Calculated properties

formula & space group & method & result & experiment \\
\hline
Pt2La2SbP & P3m1 & r2SCAN meta-GGA & plasma energy 2.36 eV; r.m.s. Fermi speed 3.83 ×10⁵ m/s; resistivity–mean free path product (ρλ) 36.2 ×10⁻¹⁶ Ω m²; lowest plasma frequency ω_p 1.21 eV; maximum plasma energy ħω_p 2.76 eV; product of resistivity and electron mean free path along the most favourable axis 27.8 ×10⁻¹⁶ Ω m² & - \\
Ga2Pd3Sr3 & Pnma & r2SCAN meta-GGA & V/N 24 Å3/atom & - \\
Ni13Er4C4 & Cmmm & r2SCAN meta-GGA & CIELAB lightness 77; CIELAB a* 1; b* value 4; chroma in the CIE L*a*b* colour space 4 & - \\
Sr5Mg4Ga4 & I4/m & r2SCAN meta-GGA & Ga 4s orbital occupancy per atom 1.7; occupied Ga 4s band centre relative to E_F -5.80 eV; Ga 4p orbital occupancy per atom 3.5; occupied Ga 4p band centre relative to E_F -1.25 eV & - \\
AgFeY2C & P4/mmm & r2SCAN meta-GGA & CIELAB lightness 73; CIELAB a* -2; b* value 1; chroma in the CIE L*a*b* colour space 3 & - \\
Ga4CuIr2Sr & R-3m & r2SCAN meta-GGA & plasma energy 4.89 eV; r.m.s. Fermi speed 5.41 ×10⁵ m/s; resistivity–mean free path product (ρλ) 14.4 ×10⁻¹⁶ Ω m²; lowest plasma frequency ω_p 2.26 eV; maximum plasma energy ħω_p 5.77 eV; product of resistivity and electron mean free path along the most favourable axis 10.9 ×10⁻¹⁶ Ω m² & - \\
AlIr2Co2Ti2Mg & P-4m2 & r2SCAN meta-GGA & computed E_g (with SOC) 0.00 eV & - \\
Pt2SeS & P-4m2 & r2SCAN meta-GGA & energy separation between the two highest valence bands 0.00 eV & - \\
(NH4)2CuCl4·2H2O & P4_2/mnm & r2SCAN+rVV10 & energy above hull (E_hull) 6 meV per atom; cohesive energy (E_coh) 3.33 eV per atom; density ρ 2.13 g/cm^3 & density = 1.993 g/cm³ (tetragonal) \\
RhNi3B2 & C2/m & r2SCAN meta-GGA & computed bandgap energy 0.0 eV & - \\
Sn2GaLa5 & I4/mcm & r2SCAN meta-GGA & ΔH_f -0.7 eV per atom & - \\
IrMg2 & Cmcm & r2SCAN meta-GGA & optical dielectric constant (real part, 633 nm) -1.7; imaginary part of the dielectric function at 633 nm 19 & - \\